Simulation summary

When a surface Ru atom (bonded to H, 6 Al and 4 Ru, and to C of the adsorbate; 0.1 Å above the adsorbate-free surface's top heavy atom) beside reacted AlMe2(OiPr) (split into C4H10AlO (on Al and Ru) and CH3 (on Ru)) on pristine RuAl(110) (adsorbed at an areal density of 1.00/nm²) is calculated with r²SCAN ΔSCF on r²SCAN+rVV10 geometries (remark: its lab check passed, but had no case like this; other products may be lower), the XPS chemical shift of Ru 3d5/2 from the substrate component is 0.13 eV, the initial-state Ru 3d5/2 chemical shift referenced to the substrate signal is 0.24 eV and the ΔBE_final(Ru 3d5/2) vs. substrate peak is -0.11 eV.